amorphous SiO$_{2}$ surface model (OH coverage = 4.1 nm⁻²), band of the symmetric Si-O stretch of O bonded to C and Si (mixed with the symmetric Si-O stretch of O bonded to two Si; one mode per cell) at the reacting site after the step O-H* + SiPh(OMe)3 → O-SiPh(OMe)2* + MeOH, 1.5 nm² cell by DFT (PBEsol) (remark: not checked against measurements; one small patch, and a learned potential made the glass; the product may have lower forms) → infrared intensity (per cell, field normal to the surface) 0.0 km/mol